Calculated properties

mercury aluminum selenide HgAl2Se4 (C2, no. 5) by DFT (PBEsol) => computed bandgap 1.45 eV
zinc-blende aluminum antimonide, (110) surface plane, t_film = 8.8 Å by SCAN => computed bandgap 0.96 eV [experiment: bulk AlSb (zincblende, F-43m): band gap 1.6 eV (0 K)]
cesium hexafluorobismuthate (R-3, no. 148), (11-20) surface plane, t_film = 12.4 Å by HSE06@PBE => computed bandgap 5.01 eV
strontium calcium aluminum oxide SrCa3Al6O13 (R3m, no. 160) by PBE0@PBE => computed bandgap 6.09 eV
titania (P6_3/mmc, no. 194) by HSEsol => computed bandgap 4.84 eV [experiment: TiO2 (phase not stated): band gap 3.2 eV (pure)]
Al3InGa2As6 (P1) by PBEsol+D3(BJ) => computed bandgap 1.08 eV
zincite (zinc(II) oxide), (10-10) surface plane, t_film = 11.2 Å by DFT-LDA => computed bandgap 0.88 eV [experiment: bulk ZnO (P63mc): band gap 3.25 eV]
Sn2Ge2SeS7, 2D form by PBE+D3(BJ) => computed bandgap 0.87 eV